| crystal | symmetry | system | method | N(E) within ~0.4 eV of EF [states/eV per atom] |
|---|---|---|---|---|
| Au3 Ba2 Ge4 Mg1 | P-4m2 | germanium-site silicon (site 1 of 3), 1 of 16 replaced | DFT-PBEsol | 0.369 |